compound	symmetry	functional	result
La3Pt2Ga3	P-62m, hexagonal	r2SCAN meta-GGA	occupation n_5d per La atom 2.1; band center ε_5d − EF of occupied La states -2.59 eV; occupation n_4f per La atom 0.2; band center ε_4f − EF of occupied La states -1.94 eV; occupation n_5d per Pt atom 8.9; band center ε_5d − EF of occupied Pt states -3.39 eV
ScIrAs	P-62m, hexagonal	r2SCAN meta-GGA	occupation n_4p per As atom 3.7; band center ε_4p − EF of occupied As states -5.05 eV
stillwellite-type BaBPO5	-	r2SCAN meta-GGA	occupation n_2p per O atom 5.1; barycentre of the filled part of the O 2p band referenced to the valence band edge Ev -3.08 eV
BaMnSn2F8	P-1, triclinic	r2SCAN+U+rVV10	occupation n_5p per Ba atom 5.9; barycentre of the filled part of the Ba 5p band referenced to the valence band edge Ev -11.45 eV; occupation n_3d per Mn atom 5.1; barycentre of the filled part of the Mn 3d band referenced to the valence band edge Ev -2.18 eV; occupation n_5s per Sn atom 1.7; barycentre of the filled part of the Sn 5s band referenced to the valence band edge Ev -3.76 eV
CaCuAs	P63/mmc, hexagonal	r2SCAN meta-GGA	occupation n_3d per Cu atom 9.8; barycentre of the filled part of the Cu 3d band referenced to the valence band edge Ev -3.72 eV; occupation n_4s per As atom 1.7; barycentre of the filled part of the As 4s band referenced to the valence band edge Ev -11.87 eV; occupation n_4p per As atom 4.7; barycentre of the filled part of the As 4p band referenced to the valence band edge Ev -3.65 eV
C13H13AgN4O3S	P-1, triclinic	r2SCAN+rVV10	occupation n_4d per Ag atom 9.8; barycentre of the filled part of the Ag 4d band referenced to the valence band edge Ev -2.02 eV; occupation n_2p per C atom 2.7; barycentre of the filled part of the C 2p band referenced to the valence band edge Ev -5.57 eV; occupation n_2p per O atom 4.9; barycentre of the filled part of the O 2p band referenced to the valence band edge Ev -3.15 eV
K2MoBr4Cl2	C2/m	r2SCAN+U+rVV10	occupation n_3p per K atom 6.0; barycentre of the filled part of the K 3p band referenced to the valence band edge Ev -12.27 eV; occupation n_4d per Mo atom 4.5; barycentre of the filled part of the Mo 4d band referenced to the valence band edge Ev -3.12 eV; occupation n_4p per Br atom 5.5; barycentre of the filled part of the Br 4p band referenced to the valence band edge Ev -1.58 eV
BaMg4Ag2Au	R-3m, rhombohedral	r2SCAN meta-GGA	occupation n_5p per Ba atom 6.0; band center ε_5p − EF of occupied Ba states -14.16 eV; occupation n_4d per Ag atom 9.9; band center ε_4d − EF of occupied Ag states -5.04 eV; occupation n_5d per Au atom 9.8; band center ε_5d − EF of occupied Au states -5.17 eV